Simulation summary

In2Al2N3Sb [Pm] / HISS / D(E) averaged from about 0.4 eV below to about 0.4 eV above E<sub>F</sub> 0.089 states/eV per atom
ZrTiRu intermetallic [I4mm] / r²SCAN+SOC / calculated bandgap 0.00 eV
Au5Ni [P4/mmm], on the lattice of Pt5Ni / DFT-PBEsol / D(E) averaged from about 0.2 eV below to about 0.2 eV above E<sub>F</sub> 0.425 states/eV per atom
ordered Mg<sub>0.5</sub>Zn<sub>0.25</sub>Cd<sub>0.25</sub>Se [Cm] / DFT-PBEsol / average electronic part of the relative permittivity 5.964 / static refractive index n(0) averaged over directions 2.442
potassium beryllium antimonide (KBeSb) [P6<sub>3</sub>/mmc] / DFT-PBEsol / stiffness matrix element C13 7.72 GPa / stiffness matrix element C33 45.20 GPa / stiffness matrix element C44 14.79 GPa / Poisson's ratio (Voigt–Reuss–Hill average) 0.203 / longitudinal sound velocity v<sub>l</sub> (polycrystalline) 4.364 km/s / polycrystalline transverse sound velocity 2.663 km/s
VRu2Mg [Fm-3m], at 10 GPa / DFT-HSE06 / calculated bandgap 0.00 eV
ordered Ga<sub>0.5</sub>Al<sub>0.5</sub>As<sub>0.5</sub>Sb<sub>0.5</sub> [R3m], biaxially strained by -2% in the (0001) plane / optB88-vdW / elastic strain energy 8.065 meV/atom / mean in-plane stress σ<sub>∥</sub> (positive = tensile) -2.453 GPa
RbPtO<sub>6</sub>I [P312], biaxially strained by -1.6% in the (11-20) plane / vdW-DF / elastic strain energy 2.123 meV/atom / mean in-plane stress σ<sub>∥</sub> (positive = tensile) -1.203 GPa